crystal	symmetry	case	functional	remark	result
amorphous InGaZnO4 of low density (4.75 g/cm³)	-	O atom (bonded to 2 In and 1 Ga; 2.88 Å from the defect) at an O vacancy (charge +2; the missing O was bonded to 1 In and 2 Ga; nearest metals Ga at 1.9 Å, Ga at 2.0 Å, In at 2.4 Å, Ga at 3.3 Å and Ga at 3.5 Å)	HSE06 on r²SCAN geometries	such values missed their lab check; a learned potential made the glass	quadrupole coupling C_Q of ¹⁷O 5.54 MHz
an isolated pair of neutral V and Cs atoms	-	lowest electronic state found, head-on collision, by centre-of-mass energy	scalar-relativistic r²SCAN	not checked against measurements	distance of closest approach (at 300 eV) 0.873 Å; distance of closest approach (at 1000 eV) 0.616 Å; distance of closest approach (at 3000 eV) 0.4369 Å
a C dangling bond (backed by three Si, a C adatom on the hollow site) near the interface of SiO2 on the polar faces of 4H-SiC (model 4)	-	0.4 Å into the amorphous SiO2 from interface 1, the Si face, (0001), of 4H-SiC against SiO2	DFT (r2SCAN)	one site in one model; the same calculation in HSE06 missed its lab check	effective correlation energy U (charge 0) 1.87 eV
c-elemental silicon	-	Mn_i, charge +2, spin 5/2, about Td symmetry, nucleus: Si with 4 Si at 2.36 to 2.43 Å and 1 Mn at 2.77 Å, 2.77 Å from the atom with the most spin, mean of 6 alike	PBEsol on HSE06 geometries	the isotropic part lacks core polarization	isotropic ²⁹Si hyperfine coupling a -2.41 MHz; axial ²⁹Si hyperfine coupling b (A∥ = a + 2b) -1.26 MHz
m-HfO2(-111), clean surface	-	reaction Hf* + 2 In(CH3)3(g) → [2 In in Hf's place, with 2 CH3 adsorbed]* + Hf(CH3)4(g) at a top Hf atom (originally bonded to 6 O), 1.31 nm^2 surface supercell	rev-vdW-DF2//r²SCAN+rVV10	not checked against measurements	reaction energy of the conversion 2.93 eV
amorphous Si3N4 film surface with NH2 and NH site densities of 4.3 and 4.3 nm⁻², respectively	-	reaction Mo(CO)6 → Mo(CO)5* + CO, lateral cell area 1.16 nm², under 10 Pa of gas	transition-state theory on optB88-vdW//r²SCAN+rVV10	r2SCAN+rVV10 missed its lab check on sticking probabilities; its edge-sharing tetrahedra may be unusually reactive; one patch of a glass that a learned potential made; the slab has a lower form	log10 of the net rate per site in s⁻¹, ignoring competing reactions (150 °C) -6.2; log10 of the net rate per site in s⁻¹, ignoring competing reactions (250 °C) -5.1; log10 of the net rate per site in s⁻¹, ignoring competing reactions (350 °C) -4.3; log10 of the net rate per site in s⁻¹, ignoring competing reactions (450 °C) -3.7
W substituting for Ga near the a-HfO2/a-InGa3Zn2O8 interface	-	depth in a-InGa3Zn2O8 = 1.5 Å, relative to interface 1	hybrid DFT (HSE06)	one site in one model; one charge is only metastable; includes a wider rearrangement of the stack; this method missed its lab check	transition level above valence band of amorphous InGa3Zn2O8 (+2/+1) 4.20 eV; transition level above valence band of amorphous InGa3Zn2O8 (+2/0) 4.00 eV
clean Mo(110)	-	GaCl3 adsorbed on a full inhibitor layer of butanethiol (bound by BuSH → C4H9S* + ½ H2; 5.9 per nm²), simulation cell cross-section 1.54 nm²	rev-vdW-DF2//r²SCAN+rVV10	not checked against measurements	molecular adsorption energy (negative if bound) -0.35 eV
hexafluoroacetylacetone (enol) adsorbed on Co(0001), with a full layer of H in fcc hollows	-	coverage 1.19 per nm², intact	r²SCAN+rVV10	-	deformation energy of the surface 0.00 eV; deformation energy of the adsorbate 0.03 eV; interaction energy of the deformed adsorbate and surface -0.66 eV; nonlocal dispersion term of the adsorption energy -0.54 eV
bare (001) surface of C54-TiSi2	-	F atom (bonded to Ti of the surface) of adsorbed atomic F, at a coverage of 0.64/nm²	r²SCAN on r²SCAN+rVV10 geometries	the thin slab distorts; the surface is metastable, as it has a lower form	Bader charge of F (ground state) -0.68 e; Bader charge of F (with the core hole, counting its charge) -0.01 e; adsorbate's gain of Bader electrons with the core hole (which overstates the charge transfer) 0.32
C in fcc Ir (at the Σ7 (321)[-111] STGB)	-	interstitial dopant, areal concentration 3.62×10¹⁸ m⁻²	DFT (r2SCAN)	-	shortest C-Ir distance 2.00 Å; Bader charge of the C solute -0.57 e; expansion normal to the boundary, relative to the clean one 0.24 Å
gas-phase ion-pair formation e⁻ + SiI(NMe2)2 → Si(NMe2)2⁺ + I⁻ + e⁻	-	-	B2GP-PLYP-D3(BJ)//ωB97X-D3(BJ)	not checked against measurements	thermochemical threshold energy at 0 K 6.01 eV
amorphous multicomponent oxide with In, Ga and Zn cations in a mole ratio of 1:3:2	-	Zn atom (neighbours O at 1.92, 1.95, 1.98 and 2.01 Å; nearest metal Ga at 3.01 Å; 3.26 Å from the defect) at an O vacancy (charge +2; the missing O was bonded to 1 In, 1 Ga and 1 Zn; nearest metals Zn at 2.4 Å, In at 2.5 Å, Ga at 2.8 Å, Zn at 3.1 Å and Zn at 3.3 Å)	HSE06 ΔSCF on r²SCAN geometries	not checked against measurements; a learned potential made the glass; without the cell's charged background, about 0.2 eV higher per unit of positive charge	core-level Zn 2p binding-energy shift (relative to its element's mean in the defect-free film) -0.57 eV
amorphous Al2O3 with 7.2 OH per nm²	-	reaction [C6H4N3]* + MoCl5 → Cl* + [C6H4N3]MoCl4 at a full inhibitor layer of benzotriazole (bound by benzotriazole + OH* → C6H4N3* + H2O; 3.6 per nm²), 1.11 nm² cell, gas at 10 Pa	transition-state theory on r²SCAN+rVV10	not checked against measurements; from a constrained structure, not a true saddle; one patch of a glass that a learned potential made; the slab has a lower form; with estimated vibrations	Arrhenius activation energy of the reaction from the adsorbed state (400 °C) 2.41 eV; log10 of the prefactor of the reaction from the adsorbed state in s⁻¹ (400 °C) 10.3; log10 of the rate constant of the reaction from the adsorbed state in s⁻¹ (400 °C) -7.7; log10 of the reaction probability per collision (400 °C) -20.0
NbSi2 (niobium disilicide)	P6222, #180	complex of one Si atom on an Nb site and one Nb vacancy	RPBE	the same calculation in r2SCAN missed its lab check on diffusion in compounds	effective formation energy (stoichiometric crystal at 300 °C) 4.97 eV
hexafluoroacetylacetone (enol) adsorbed on a free monolayer of MoS2, with one top S in 16 missing	-	coverage 0.72 per nm², intact	HSE06-D3//r²SCAN+rVV10	not checked against measurements	adsorption energy (negative if bound) -0.66 eV
an adlayer of CH3O on Al/Ir-terminated IrAl(110)	-	1.02 nm² cell	optB88-vdW//rev-vdW-DF2	not checked against measurements; the surface itself rearranges	mean formation energy per adsorbate (6.8 per nm², against CH4(g), H2O(g) and H2(g)) 0.26 eV; mean formation energy per adsorbate (7.8 per nm², against CH4(g), H2O(g) and H2(g)) 0.31 eV; mean formation energy per adsorbate (8.8 per nm², against CH4(g), H2O(g) and H2(g)) 0.29 eV; mean formation energy per adsorbate (9.8 per nm², against CH4(g), H2O(g) and H2(g)) 0.44 eV; mean formation energy per adsorbate (11.7 per nm², against CH4(g), H2O(g) and H2(g)) 0.60 eV
LaPd2Ga	Pnma	r2SCAN structure, axes c < b < a	hybrid DFT (HSE06)	-	ballistic conductance per area (across the (111) plane) 0.311 ×10¹⁵ S/m²
A15 triniobium aluminide	-	r2SCAN-optimized geometry	r²SCAN + Boltzmann transport with a constant mean free path	this method missed its lab check; the lattice has imaginary phonons at 295 K in one or more functionals	apparent carrier density from the size of the mean Hall coefficient at 295 K 4.47 ×10²² cm⁻³; Hall mobility at 295 K per nm of mean free path 1.85 cm²/(V s)
vacuum-separated ZrO2 (001) slab containing 3 cation layers and constructed from the monoclinic structure (space group P21/c)	-	bare surfaces	r²SCAN+rVV10	this method missed its lab check; it may have no barrier to the lower form; only metastable	change from the bulk in the spacing between cation layers 1 and 2 (counted from the face with the higher vacuum level) 1.9 %; change from the bulk in the spacing between cation layers 2 and 3 (counted from the face with the higher vacuum level) 0.9 %
PFO adsorbed on Rh(211)	-	-	rev-vdW-DF2	this method missed its lab check	formation energy (against H2O(g), PH3(g), HF(g) and H2(g)) -2.80 eV
(101) surface of α-cristobalite SiO2 with a single-silanol density of 4.9 nm⁻²	-	N atom (in a molecule with no bond to the surface; bonded to 2 C; accepting an H bond from O) of intact adsorbed imidazole, at a coverage of 0.61/nm²	PBEsol ΔSCF on r²SCAN+rVV10 geometries	not checked against measurements	core-level N 1s binding-energy shift (relative to N bonded to 2 C in gaseous imidazole) 0.22 eV
a-SiO2 between two TiN(001) contacts (1.7 extra O/nm²)	-	O atom (bonded to 2 Si at 1.71 Å and 1 Ti at 2.19 Å; 2.1 Å into the amorphous SiO2 from the electrode's outer plane) in a stack	LAK ΔSCF on r²SCAN geometries	atoms' shifts narrowly missed their lab check; one small model of the interface; the shift's zero is unsure by a few tenths of an eV	core-level O 1s binding-energy shift (relative to the mean line 3 to 5.5 Å from the metal in the amorphous SiO2) 0.01 eV
gas-phase dissociative electron attachment e⁻ + HfEt(NMe2)3 → Hf(NMe2)3 + C2H5⁻	-	-	B2GP-PLYP-D3(BJ)//ωB97X-D3(BJ)	not checked against measurements	thermochemical threshold energy at 0 K 3.56 eV
the gas-phase reaction SnH3Br → SnH2 + HBr	-	-	transition-state theory on r²SCAN-D4//PBE0-D3(BJ)	not checked against measurements; the saddle lies below the separated products	log10 of the high-pressure rate constant in s⁻¹ (200 °C) -5.0; log10 of the high-pressure rate constant in s⁻¹ (300 °C) -1.6; log10 of the high-pressure rate constant in s⁻¹ (400 °C) 0.7
reaction Me-amd* → CH3NC(CH2)NCH3* + H* on Si-terminated CoSi2(111)	-	Me-amd: N,N'-dimethylacetamidinate	harmonic transition-state theory on RPBE//rev-vdW-DF2	-	log10 of the forward rate constant in s⁻¹ (200 °C) 1.4; log10 of the forward rate constant in s⁻¹ (300 °C) 3.2; log10 of the forward rate constant in s⁻¹ (400 °C) 4.6; log10 of the backward rate constant in s⁻¹ (300 °C, per site at unit coverages) 7.3
aqueous-phase [Zr(C2H5O7P2)(OH)(H2O)4]	-	dodecahedral, singlet, ligand bound by 3 phosphoryl O, protonated at alcohol O and phosphoryl O; ligand, in any protonation state: 1-hydroxyethane-1,1-diphosphonate	B3LYP-D4/C-PCM with no outer waters	-	shortest bond length from Zr to the ligand's phosphoryl O 2.138 Å; longest bond length from Zr to the ligand's phosphoryl O 2.279 Å; bond length from Zr to hydroxide 2.013 Å; shortest bond length from Zr to water 2.306 Å; longest bond length from Zr to water 2.346 Å
the aqueous half-reaction [Co(CH2N5)(H2O)5]²⁺ + e⁻ ⇌ [Co(CH2N5)(H2O)5]⁺	-	ligand, in any protonation state: 5-aminotetrazolate	PBE0-D3(BJ)/SMD//B3LYP-D4 with no outer waters and a literature proton hydration energy	the same calculation in ωB97M-V/SMD missed its lab check; the method's mean absolute error on like measurements is 0.38 V; a ligand is largely a radical, so the oxidation state is only formal	standard reduction potential vs SHE 1.45 V
gaseous GeH3Br	-	name: bromogermane	binary-encounter-Bethe (BEB) theory on Hartree-Fock orbitals with an ωB97M-V threshold	not checked against measurements	electron-impact ionization rate coefficient (Maxwellian electrons, kT = 2 eV) 2.7e-16 m³/s; electron-impact ionization rate coefficient (Maxwellian electrons, kT = 3 eV) 2.3e-15 m³/s; electron-impact ionization rate coefficient (Maxwellian electrons, kT = 5 eV) 1.5e-14 m³/s; electron-impact ionization rate coefficient (Maxwellian electrons, kT = 10 eV) 7.1e-14 m³/s
AlHBr* → AlBr* + H* on the Al-terminated Al3Ta(110) surface	-	-	optB88-vdW//rev-vdW-DF2	this method puts whole depositions too far uphill; the surface itself rearranges	reaction energy (each species adsorbed separately) 0.58 eV
amorphous multicomponent oxide with In, Ga and Zn cations in a mole ratio of 1:3:6	-	O vacancy (charge +1; the missing O was bonded to 1 Ga and 3 Zn; nearest metals Ga at 1.8 Å, Zn at 1.9 Å, Zn at 2.1 Å, Zn at 2.6 Å and Zn at 3.3 Å)	hybrid DFT (HSE06)	not checked against measurements; a learned potential made the glass	energy relative to the mean of the two neighbouring charge states (positive if this form is never stable) 0.85 eV
a regular Hf-O bond near the interface of amorphous HfO2 on amorphous In2O3	-	2.0 Å into the amorphous HfO2 from interface 1, total charge 0, reaction: among the atoms of Hf-O + HF, a step that breaks O-H and forms O-H	r²SCAN+rVV10	one path at one site in one model; a more direct path may be much lower; not checked against measurements	forward barrier 0.74 eV; reverse barrier 0.23 eV